First-principles data

SCAN gives the L12 Pd3Sn (111) surface (space group Pm-3m, No. 221) (6.9 Å thick layer) a calculated energy band gap of 0.00 eV.

PBE predicts that a (311) surface slab of Au (thickness of about 12 Å, with substitution of the outermost Au by Co) has a net magnetic moment μ of 0.41 μ_B/atom.

HSE03 gives Ti4N4SO (space group Cm, No. 8) a calculated energy band gap of 2.55 eV.

optB88-vdW+U predicts that gallium substituting for silicon (GaSi) (next to 6 Co, 1 Ir and 6 Si) in Co3IrSi4 (space group R3, No. 146) (site fraction 1/16) has a total magnetization of the cell of 15 Bohr magnetons and a maximum spin magnetic moment on a single atom of 1.373 Bohr magnetons.

PBEsol gives Se substituting for Cl (next to 6 K) in K2NaCl3 (space group P-3m1) (1 in 12) a cell parameter a of 4.244 Å, a unit-cell parameter c of 10.74 Å, an average of the 6 shortest interatomic distances from the doping site of 3.199 Å and a ΔV_atom/V_atom of 1.644 %.

HSE06@PBE gives the Na5Cl3I2 (100) surface (space group C2/m, No. 12) (12.3 Å thick layer) a calculated smallest valence-to-conduction band gap at the same k-point of 4.623 eV.

PBE gives the ScGaO3 (11-20) surface (space group R3c, No. 161) (10.5 Å thick layer) an ionisation energy of 6.79 eV.

SevenNet-l3i5 (machine-learned potential) gives KO4Br (space group I4_1/a, No. 88) a bulk modulus B_0 of 16 GPa.

PBE predicts that a neutral vacant nitrogen site (VN) (site 2 of 2) in Sc2AlN3 (space group Immm, No. 71) (pure-element reservoirs, 30-atom supercell) has an energy of formation of 3.12 eV.

PBE predicts that a neutral vacant oxygen site (VO) (site 1 of 2) in SrCaAl2O6 (space group P4/mmm, No. 123) (pure-element reservoirs, 30-atom supercell) has an energy of formation of -0.27 eV.

LDA predicts that the (10-10) surface of Pd2Si (space group P-62m) (22.2 Å film) has a γ_surf of 1.87 J m⁻².

PBE gives RbNa2BO3 (space group Pmmn) an enthalpy of formation of -1.97 eV/atom.